Q: What does PBEsol+DMFT give for TaRh in P4/mmm?
A: The highest long-lived on-site d-electron moment in the paramagnetic (PM) phase is 0.026 μB, the maximum instantaneous local moment of a d shell is 1.251 μB and the quasiparticle mass renormalization is 1.034.

Task: estimate the PBEsol+DMFT result for Co<sub>2</sub>RuSi<sub>2</sub> in Fmmm.
Answer: highest long-lived on-site d-electron moment in the paramagnetic (PM) phase 0.355 μB, maximum instantaneous local moment of a d shell 1.528 μB and quasiparticle mass renormalization 1.434

Task: estimate the PBEsol+DMFT result for Cu2Co2PtNi in P4/mmm (+0.5% biaxial strain in the (001) plane).
Answer: highest long-lived on-site d-electron moment in the paramagnetic (PM) phase 1.513 μB, maximum instantaneous local moment of a d shell 1.834 μB and quasiparticle mass renormalization 5.215

Task: estimate the PBEsol+DMFT result for Mn<sub>2</sub>CoZn in P4mm (under 2.5 GPa pressure).
Answer: highest long-lived on-site d-electron moment in the paramagnetic (PM) phase 3.416 μB and maximum instantaneous local moment of a d shell 3.581 μB

Q: What does PBEsol+DMFT give for Zr2Cr3Ir in R-3m?
A: The highest long-lived on-site d-electron moment in the paramagnetic (PM) phase is 0.442 μB, the maximum instantaneous local moment of a d shell is 2.111 μB and the quasiparticle mass renormalization is 1.322.

Task: estimate the PBEsol+DMFT result for NbS in P-6m2.
Answer: highest long-lived on-site d-electron moment in the paramagnetic (PM) phase 0.124 μB, maximum instantaneous local moment of a d shell 1.718 μB and quasiparticle mass renormalization 1.120

Task: estimate the PBEsol+DMFT result for HfRhPtAu in Pmmm.
Answer: highest long-lived on-site d-electron moment in the paramagnetic (PM) phase 0.000 μB, maximum instantaneous local moment of a d shell 1.183 μB and quasiparticle mass renormalization 1.015

Q: What does PBEsol+DMFT give for LiYPdGe in F-43m?
A: The highest long-lived on-site d-electron moment in the paramagnetic (PM) phase is 0.000 μB and the maximum instantaneous local moment of a d shell is 0.770 μB.

Task: estimate the PBEsol+DMFT result for Sc<sub>2</sub>Ti<sub>3</sub>N<sub>4</sub> in P-3m1.
Answer: highest long-lived on-site d-electron moment in the paramagnetic (PM) phase 0.136 μB, maximum instantaneous local moment of a d shell 1.496 μB and quasiparticle mass renormalization 1.159

Q: What does PBEsol+DMFT give for MgNiO<sub>2</sub> in I4<sub>1</sub>/amd (remark: not the ground state)?
A: The highest long-lived on-site d-electron moment in the paramagnetic (PM) phase is 1.883 μB and the maximum instantaneous local moment of a d shell is 1.912 μB.

Task: estimate the PBEsol+DMFT result for Nb<sub>2</sub>C in P-3m1.
Answer: highest long-lived on-site d-electron moment in the paramagnetic (PM) phase 0.076 μB, maximum instantaneous local moment of a d shell 1.683 μB and quasiparticle mass renormalization 1.077

Q: What does PBEsol+DMFT give for Co<sub>4</sub>CuAgAl<sub>2</sub> in Cmmm (+3% (001) biaxial strain)?
A: The highest long-lived on-site d-electron moment in the paramagnetic (PM) phase is 1.019 μB, the maximum instantaneous local moment of a d shell is 1.621 μB and the quasiparticle mass renormalization is 3.320.